* Hf replacing Zn, plus added H, near the interface of an amorphous Al₂O₃ layer on amorphous InGaZn₄O₇, 2.3 Å into the amorphous InGaZn4O7 from interface 1: HISS (remark: one site in one model; a metastable level in HSE06; the same calculation in HSE06 missed its lab check) thermodynamic transition level ε(+2/+1) relative to the valence band maximum of amorphous InGaZn₄O₇ 2.28 eV
* an O vacancy with added 2 H near the interface of amorphous HfO2 on amorphous InGaZn4O7, 1.8 Å into the amorphous InGaZn4O7 from interface 1: HSE06 (remark: one site in one model; one charge is only metastable; its depth differs with its charge; this method missed its lab check) thermodynamic transition level ε(+2/+1) relative to the valence band maximum of amorphous InGaZn₄O₇ 3.67 eV